Calculated properties

We ran vdW-DF2 on Hf(OMe)4 adsorbed on Mo(110), with half a layer of O in threefold hollows (2×1) (molecularly adsorbed at 0.89 per nm²) (remark: not checked against measurements; counts from the monomer, though the vapour can be largely dimers) and found that its adsorption energy (negative if bound) is -2.01 eV.

We ran RPBE-D3//r2SCAN+rVV10 on adsorbed SiCl4 on fluorinated bixbyite-phase In2O3(111) with a bridging F density of 3.4 nm⁻² (molecularly adsorbed at 0.56 per nm²) (remark: not checked against measurements; at best metastable, as a reacted form is lower in r2SCAN+rVV10; a bond of the surface opens) and found that its adsorption energy (negative if bound) is -0.37 eV.

When HNEtMe adsorbed on α-quartz SiO2(0001) with 9.7 geminal silanols per nm² (coverage 0.70 per nm², intact) is calculated with HSE06-D3//r2SCAN+rVV10 (remark: the same calculation in r2SCAN+rVV10 missed its lab check; at best metastable, as a reacted form is lower in r2SCAN+rVV10), the adsorption energy (negative if bound) is -0.76 eV.

When Al(CH3)ClI adsorbed at the Al-terminated γ-TiAl(110) surface is calculated with RPBE//rev-vdW-DF2 (remark: the same calculation in rev-vdW-DF2 missed its lab check; some starts fell apart, so it may be short-lived), the adsorption energy (negative if bound) is -0.98 eV and the formation energy (against Al(s), CH4(g), HCl(g), HI(g) and H2(g)) is -2.31 eV.

When additional F adatom on Ru(0001) already carrying 9.8 F atoms/nm² (cell cross-section 1.02 nm^2) is calculated with RPBE//rev-vdW-DF2 (remark: the same calculation in rev-vdW-DF2 missed its lab check on clean surfaces), the adsorption energy (negative if bound) is -3.11 eV and the change in adsorption energy from the clean surface (positive if weaker) is 0.63 eV.

We ran ωB97M-V//r2SCAN+rVV10 on NF3 adsorbed on the clean p(2×2) Si0.5Ge0.5(100) surface with buckled dimers (molecularly adsorbed at 0.82 per nm²) (remark: the same calculation in r2SCAN+rVV10 missed its lab check; one random arrangement of the alloy; at best metastable, as a reacted form is lower in r2SCAN+rVV10) and found that its adsorption energy (negative if bound) is -0.35 eV.

We ran HSE06-D3//r2SCAN+rVV10 on AlMe adsorbed on hydroxylated α-Al2O3(0001), with 15.3 bridging OH per nm² (molecularly adsorbed at 0.73 per nm²) (remark: not checked against measurements; at best metastable, as a reacted form is lower in r2SCAN+rVV10; a bond of the surface opens) and found that its adsorption energy (negative if bound) is -1.05 eV.

We ran rev-vdW-DF2 on SiMe3(NMe2) adsorbed on bare RuO2(110) (coverage 0.85 per nm², intact) (remark: the same calculation in r2SCAN+rVV10 missed its lab check; at best metastable, as a reacted form is lower in r2SCAN+rVV10) and found that its adsorption energy (negative if bound) is -1.63 eV.

When HfCl4 adsorbed on bare Si(111), with adatoms and rest atoms (2×2) (coverage 0.65 per nm², intact) is calculated with RPBE-D3//r2SCAN+rVV10 (remark: the same calculation in r2SCAN+rVV10 missed its lab check; partly dissociated, with a bond stretched by over 18%; at best metastable, as a reacted form is lower in r2SCAN+rVV10), the adsorption energy (negative if bound) is -0.99 eV.

We ran r2SCAN+rVV10 on MeSH adsorbed on hydroxylated anatase TiO2(001), with 4.7 terminal OH per nm² (molecularly adsorbed at 0.78 per nm²) (remark: not checked against measurements; the real surface's reconstruction is left out) and found that its adsorption energy (negative if bound) is -0.60 eV.

We ran optB88-vdW//rev-vdW-DF2 on CO* on Si-terminated NiSi2(111) (remark: the same calculation in rev-vdW-DF2 missed its lab check) and found that its adsorption energy (negative if bound) is -0.27 eV and its formation energy (against CH4(g), H2O(g) and H2(g)) is 2.37 eV.

We ran r2SCAN+rVV10 on H2O2 on clean NiAl(110) (molecularly adsorbed at 1.08 per nm²) (remark: this method missed its lab check; at best metastable, as a reacted form is lower in r2SCAN+rVV10) and found that its adsorption energy (negative if bound) is -0.76 eV.

We ran optB88-vdW//rev-vdW-DF2 on Pt(acac)2 adsorbed on Si-terminated PtSi(011) (axes b < a < c) (acac: acetylacetonate) (remark: the same calculation in rev-vdW-DF2 missed its lab check) and found that its adsorption energy (negative if bound) is -2.31 eV and its formation energy (against Pt(s), CH4(g), H2O(g) and H2(g)) is 9.60 eV.

When SiCl4-adsorbed hydroxylated m-ZrO2 (-111) surface, 4.5 bridging OH groups/nm² (molecularly adsorbed at 0.75 per nm²) is calculated with rev-vdW-DF2//r2SCAN+rVV10 (remark: not checked against measurements; partly dissociated, with a bond stretched by over 18%; a bond of the surface opens), the adsorption energy (negative if bound) is -1.88 eV.

We ran RPA@PBEsol//r2SCAN+rVV10 on CO adsorbed on the bare (111) facet of Pt (molecularly adsorbed at 0.94 per nm²) and found that its adsorption energy (negative if bound) is -1.28 eV.

When O2(ads) on Al3Sc(111) with Al/Sc termination is calculated with RPBE//rev-vdW-DF2 (remark: the same calculation in rev-vdW-DF2 missed its lab check; some starts fell apart, so it may be short-lived), the adsorption energy (negative if bound) is -2.86 eV and the formation energy (against H2O(g) and H2(g)) is 1.86 eV.

When TiCl4 adsorbate on a bare α-MoO3(010) slab (molecularly adsorbed at 0.77 per nm²) is calculated with RPBE-D3//r2SCAN+rVV10 (remark: not checked against measurements), the adsorption energy (negative if bound) is -0.34 eV.

When the MoO2 adsorbate on the Si termination of hexagonal MoSi2(10-11) is calculated with r2SCAN+rVV10//rev-vdW-DF2 (remark: the same calculation in rev-vdW-DF2 missed its lab check), the adsorption energy (negative if bound) is -6.22 eV and the formation energy (against Mo(s), H2O(g) and H2(g)) is -1.78 eV.

We ran r2SCAN+rVV10 on HfCl4 on clean TaC(100) (molecularly adsorbed at 0.78 per nm²) (remark: this method missed its lab check) and found that its adsorption energy (negative if bound) is -4.08 eV.

We ran ωB97M-V//r2SCAN+rVV10 on SiCl4 on aminated m-HfO2(001) (3.8 bridging NH2 and 3.8 bridging OH per nm²) (molecularly adsorbed at 0.95 per nm²) (remark: not checked against measurements; the surface is metastable, as it has a lower form) and found that its adsorption energy (negative if bound) is -1.50 eV.

When Al(CH3CH(CH2)CH3)2(acac)/RhAl(110) (Al/Rh-terminated) (acac: acetylacetonate) is calculated with r2SCAN+rVV10//rev-vdW-DF2 (remark: the same calculation in rev-vdW-DF2 missed its lab check), the adsorption energy (negative if bound) is -2.13 eV and the formation energy (against Al(s), CH4(g), H2O(g) and H2(g)) is 7.64 eV.

When SiClI3* on Si-terminated TaSi2(10-12) is calculated with r2SCAN+rVV10//rev-vdW-DF2 (remark: the same calculation in rev-vdW-DF2 missed its lab check), the adsorption energy (negative if bound) is -0.70 eV and the formation energy (against HCl(g), SiH4(g), HI(g) and H2(g)) is -3.55 eV.

We ran rev-vdW-DF2//r2SCAN+rVV10 on NH2 adsorbed on 4H-SiC(0001), with one OH on each top Si atom (coverage 1.02 per nm², intact) (remark: not checked against measurements; an idealized termination) and found that its adsorption energy (negative if bound) is -0.36 eV.

We ran r2SCAN+rVV10 on O3(ads) on β-Si3N4(0001), surface termination 6.0 NH2/nm² + 6.0 NH/nm² (molecularly adsorbed at 0.67 per nm²) (remark: not checked against measurements; the gap nearly closes, so it's sensitive to the cell and method; at best metastable, as a reacted form is lower in r2SCAN+rVV10) and found that its adsorption energy (negative if bound) is -0.62 eV.